First-principles data

Crystal & Case & Functional & Remark & Lower bound on the orders of magnitude by which uptake is faster on W(110) than on Si$_{3}$N$_{4}$ at 150 °C & Lower bound on the orders of magnitude by which uptake is faster on W(110) than on Si$_{3}$N$_{4}$ at 250 °C & Lower bound on the orders of magnitude by which uptake is faster on W(110) than on Si$_{3}$N$_{4}$ at 350 °C & Upper bound for the uptake rate on W(110) relative to that on Si$_{3}$N$_{4}$, as log10, at 150 °C & Upper bound for the uptake rate on W(110) relative to that on Si$_{3}$N$_{4}$, as log10, at 250 °C & Upper bound for the uptake rate on W(110) relative to that on Si$_{3}$N$_{4}$, as log10, at 350 °C \\
\hline
bare W(110) versus amorphous Si$_{3}$N$_{4}$ with 4.3 NH$_{2}$ and 4.3 NH per nm² & initial uptake of HfI4 after the inhibitor acetic acid (100 Pa; a layer with a one-molecule gap in each cell wherever it stays), precursor partial pressure 10 Pa & transition-state theory on rev-vdW-DF2//r2SCAN+rVV10 (no better than guessing on published processes) & this method missed its lab check on sticking probabilities; first steps on ideal surfaces, not a film's selectivity; one patch of a glass that a learned potential made; the limits are for a further step that takes 1 s or no time; the slab has a lower form; this approach missed its lab check on selectivity; uptake on Si3N4 is rough; uptake on W(110) is rough & -32.8 & -23.2 & -21.5 & -14.3 & -11.6 & -9.7 \\